{"compound": "gaseous MoCp2Me", "system": "name: bis(cyclopentadienyl)(methyl)molybdenum", "method": "B2GP-PLYP-D3(BJ)//ωB97X-D3(BJ)", "remark": "not checked against measurements; a ground state's spin is unsure", "adiabatic ionisation energy [eV]": 5.86}
{"compound": "Mo_W–H_ad complex in free-standing monolayer 2H-WSe₂", "method": "rev-vdW-DF2", "remark": "the same atoms are lower as another defect; not checked against measurements", "association energy (isolated defects minus complex) for neutral pair from neutral constituents [eV]": 0.13}
{"compound": "SiMe3Cl adsorbed on bare wurtzite ZnO(10-10)", "system": "molecular adsorption, coverage 0.75 nm⁻²", "method": "HSE06-D3//r2SCAN+rVV10", "remark": "not checked against measurements; at best metastable, as a reacted form is lower in r2SCAN+rVV10", "E_slab+ads − E_slab − E_ads,free [eV]": -1.00}
{"compound": "Mo(110)-(2×1) with 0.5 ML of O in threefold hollow sites", "system": "O atom (in Cl3MoO; bonded to Mo) of reacted MoOCl4 (split into Cl3MoO (on Mo and O) and Cl (on Mo)), surface concentration Γ = 0.89 nm⁻²", "method": "RPBE ΔSCF on r2SCAN+rVV10 geometries", "remark": "not checked against measurements; other products may be lower", "ΔBE(O 1s) vs. O bonded to Mo in MoOCl₄(g) (adsorbate-free surface work function Φ added) [eV]": -3.52}
{"compound": "exchange reaction TiCl₄(g) + SiH₂I₂(g) → TiCl₃I(g) + SiH₂ClI(g)", "method": "ωB97X-D3(BJ)", "length of the new titanium–iodine bond in the first reaction product [Å]": 2.50, "Ti–I Mayer bond order in the first product (new bond)": 1.30, "Ti Hirshfeld charge (first product) [e]": 0.36, "r(Si–Cl) for the bond formed in the second product [Å]": 2.04, "Mayer's bond order for the new silicon-chlorine bond in the second-listed product": 1.18, "Hirshfeld atomic charge of Si in the second reaction product [e]": 0.30}
{"compound": "homogeneous gas reaction WO₂Cl₂ + HI → WO(OH)Cl₂I (addition route)", "method": "CCSD(T)//ωB97X-D3(BJ)", "remark": "not checked against measurements; part of the path wasn't followed, so the barrier may be higher; its basis overbinds saddles with such heavy atoms, so the barrier is probably too low", "ΔH‡ (298 K, singlet path, vs. separated reactants) [kJ mol⁻¹]": 44.9}
{"compound": "SiClI* → SiI* + Cl* on the Si-terminated NbSi₂(101̄2) surface", "method": "optB88-vdW//rev-vdW-DF2", "remark": "the same calculation in rev-vdW-DF2 missed its lab check", "transition-state energy relative to the adsorbed reactant [eV]": 0.36}
{"compound": "exchange reaction PtF₆(g) + Al(CH₃)₃(g) → Pt(CH₃)F₅(g) + Al(CH₃)₂F(g)", "method": "ωB97X-D3(BJ)", "remark": "a species has a lower, rearranged form; a species is a high-lying triplet, not what would really form", "ΔS of reaction at 1 bar and 298 K [J/(mol K)]": 50.9, "ΔZPE_rxn [kJ mol⁻¹]": 1.9}
{"compound": "ligand exchange [TaO(OH)₃(H₂O)₂] + C₃H₄O₄ → [Ta(C₃H₂O₄)(OH)₃(H₂O)] + 2 H₂O in water", "system": "ligand, in any protonation state: malonate", "method": "r2SCAN-D4/SMD//B3LYP-D4 with 12 explicit outer waters", "remark": "not checked against measurements, and ωB97M-V/SMD's mean absolute error on binding constants is 1.8 log units", "log K at 25 °C": 4.9}
{"compound": "reaction Ru(hfac)2(CO)2* + O* → Ru(CF3C(O)CC(CF3)O)(hfac)(CO)2* + OH* on Ru(0001)", "system": "hfac: hexafluoroacetylacetonate", "method": "optB88-vdW//rev-vdW-DF2", "remark": "this method puts whole depositions too far uphill", "energy of reaction with all species adsorbed separately [eV]": -0.04}
{"compound": "wurtzite GaN", "space_group": "P6₃mc", "system": "complex of a vacancy on the Ga sublattice and a B substitutional on Ga, N↑ − N↓ equivalent to 3 μB at q = 0 and 2 μB at q = -1, higher-lying local minimum at q = -1", "method": "HISS", "remark": "the spin is unsure; this method missed its lab check", "acceptor level (0/-1) above Ev [eV]": 1.88, "acceptor level (0/-1) below Ec [eV]": 2.18}
{"compound": "isolated system of one neutral titanium atom and one neutral rubidium atom", "system": "lowest electronic state found, unrestricted calculation", "method": "scalar-relativistic r2SCAN", "net number of unpaired electrons at 0.7 Å": 3, "net number of unpaired electrons at 0.8 Å": 3, "net number of unpaired electrons at 0.9 Å": 3, "net number of unpaired electrons at 1 Å": 3, "net number of unpaired electrons at 1.1 Å": 5, "net number of unpaired electrons at 1.2 Å": 3}